Compound	Theory	Remark	Result
F on O's site in amorphous In-Ga-Zn oxide (In:Ga:Zn = 2:1:2)	r2SCAN	a learned potential made the glass; not checked against measurements; some sites trap no further electrons; some of its traps are shallow in r2SCAN, and may ionise in a larger cell	standard deviation of the (+1/-1) charge transition level over sites 0.30 eV
substitutional hydrogen on an oxygen site, H_O, in amorphous indium gallium zinc oxide (In:Ga:Zn = 1:1:4)	HSE06	a learned potential made the glass; not checked against measurements; the RPA puts such levels lower in energy; some of its traps are shallow in r2SCAN, and may ionise in a larger cell; at some sites another trap is over 1 eV lower	transition energy E(+1/-1), standard deviation over sites, after any downhill jump in each charge state 0.21 eV
H at an interstitial site in amorphous In-Ga-Zn oxide (In:Ga:Zn = 4:1:1 at. ratio)	HISS	a learned potential made the glass; not checked against measurements	standard deviation across defect sites of the +1/-1 thermodynamic transition level (non-hydride configurations excluded at charge -1) 0.20 eV
an O vacancy holding one H in amorphous In-Si oxide (In:Si = 14:1)	r2SCAN	a learned potential made the glass; not checked against measurements; the RPA puts such levels lower in energy; some of its traps are shallow in r2SCAN, and may ionise in a larger cell; leaves out sites that trap nothing; at some sites another trap is over 1 eV lower	standard deviation of the (+1/-1) charge transition level over sites 0.41 eV; transition energy E(+1/-1), standard deviation over sites, after any downhill jump in each charge state 0.45 eV